DFT results

HSE run on K2GeClBr5 in No. 107 finished: density = 3.420 g/cm³, mean distance to the nearest neighbour = 2.703 Å, lattice constant a = 7.427 Å, lattice constant c = 10.31 Å, mean distance from the K site to its 12 nearest neighbours = 3.695 Å
DD-RSH-CAM run on CdBi2S4 in R-3m finished: theoretical smallest direct gap = 1.695 eV
LDA run on WMo2SnSe8 in P3m1, on the lattice of WMo2VSe8 finished: density of states within about 0.4 eV of the Fermi level = 0.222 states/eV per atom
rVV10 run on WMo2S2Se2Te2 in P3m1, P3m1 order with 4% unlike pairs finished: theoretical band gap = 0.00 eV